Calculated properties

According to r2SCAN+rVV10, a freestanding (101)-oriented tetragonal HfO2 (P42/nmc) thin film with a thickness of 5 cation layers (3.6 x 3.6 x 5.2 Å reference cell for hkl, uncovered surfaces) (remark: not checked against measurements; it may have no barrier to the lower form; only metastable; the k-mesh can miss a band edge) has an electron affinity (from the bulk band edge, mean of both faces) of 2.50 eV. According to one-shot HSE06 on r2SCAN+rVV10 orbitals and geometries, a freestanding (110)-oriented tetragonal ZrO2 (P42/nmc) thin film with a thickness of 6 cation layers (indices referred to a 3.6 × 3.6 × 5.2 Å cell, 1 O adsorbed as peroxide per 26 Å² surface cell on each side) (remark: not checked against measurements; it may have no barrier to the lower form; only metastable; the k-mesh can miss a band edge) has an electron affinity (from the bulk band edge, mean of both faces) of 3.02 eV.